Calculated properties

Within r²SCAN, AlNi2Y6 [Immm, No. 71] is found to have a C44 of 29.9 GPa, a C55 of 20.5 GPa and a C66 of 28.8 GPa.
Mn3Pd3Pt2 [Cmmm, No. 65] was studied in r²SCAN, where its C44 equals 94.0 GPa, its C55 equals 101 GPa and its C66 equals 103 GPa.
AuCsKSb [P21/m, No. 11] was studied in r²SCAN+rVV10, where its C44 equals 17.9 GPa, its C55 equals 7.7 GPa, its C66 equals 6.2 GPa, its C15 equals -3.9 GPa, its C25 equals 5.9 GPa and its C35 equals 2.9 GPa.
C12H8MnN2Se3Sn [P-1, No. 2] was studied in r²SCAN+rVV10, where its C11 equals 25.0 GPa, its C12 equals 11.5 GPa, its C13 equals 6.1 GPa, its C22 equals 16.4 GPa, its C23 equals 7.8 GPa and its C33 equals 22.4 GPa.
Within r²SCAN+rVV10, ZrSn2Se4 [Pbam] is found to have a C11 of 22.0 GPa, a C12 of 14.5 GPa, a C13 of 14.3 GPa, a C22 of 25.5 GPa, a C23 of 16.7 GPa and a C33 of 74.1 GPa.
Within r²SCAN, Ni2Rh [Immm, No. 71] is found to have a C44 of 144 GPa, a C55 of 72.7 GPa and a C66 of 155 GPa.
HfP6Y5 [C2/m, No. 12] was studied in r²SCAN, where its C44 equals 85.7 GPa, its C55 equals 84.9 GPa, its C66 equals 70.6 GPa, its C15 equals -20.4 GPa, its C25 equals 21.2 GPa and its C35 equals 0.2 GPa.
CaF8Y2 [Cm, No. 8] was studied in r²SCAN, where its C44 equals 31.2 GPa, its C55 equals 35.5 GPa, its C66 equals 22.3 GPa, its C15 equals -8.0 GPa, its C25 equals -1.3 GPa and its C35 equals -5.6 GPa.
Within r²SCAN, Fe3Hf4Rh [Pmmm, No. 47] is found to have a C44 of 104 GPa, a C55 of 63.8 GPa and a C66 of 62.5 GPa.
Within r²SCAN, AgInTiS3 [Cmcm] is found to have a C11 of 110 GPa, a C12 of 29.8 GPa, a C13 of 30.0 GPa, a C22 of 65.9 GPa, a C23 of 55.7 GPa and a C33 of 144 GPa.
Au6MgY5 [Immm, No. 71] was studied in r²SCAN, where its C11 equals 127 GPa, its C12 equals 68.3 GPa, its C13 equals 67.3 GPa, its C22 equals 115 GPa, its C23 equals 64.4 GPa and its C33 equals 120 GPa.
CuIn2La [I4/mmm, No. 139] was studied in r²SCAN, where its C11 equals 106 GPa, its C12 equals 46.6 GPa, its C13 equals 39.4 GPa, its C33 equals 87.9 GPa, its C44 equals 33.1 GPa and its C66 equals 36.8 GPa.
ordered AgInTe1.5S0.5 [C2, No. 5] was studied in r²SCAN+rVV10, where its C44 equals 18.6 GPa, its C55 equals 12.2 GPa, its C66 equals 21.6 GPa, its C15 equals -6.3 GPa, its C25 equals 1.1 GPa and its C35 equals 4.4 GPa.
C16H20Cl2FeMnN6O2 [P-1, No. 2] was studied in r²SCAN+rVV10, where its C44 equals 9.1 GPa, its C55 equals 7.7 GPa, its C66 equals 8.7 GPa, its C14 equals 1.5 GPa, its C15 equals -0.4 GPa and its C16 equals 0.8 GPa.
SrFeF6 [P-1] was studied in r²SCAN+U, where its C11 equals 91.1 GPa, its C12 equals 50.1 GPa, its C13 equals 26.7 GPa, its C22 equals 63.8 GPa, its C23 equals 36.1 GPa and its C33 equals 68.7 GPa.
Within r²SCAN, Ag2S4SrV [I222, No. 23] is found to have a C11 of 89.8 GPa, a C12 of 47.6 GPa, a C13 of 38.9 GPa, a C22 of 70.4 GPa, a C23 of 33.3 GPa and a C33 of 62.0 GPa.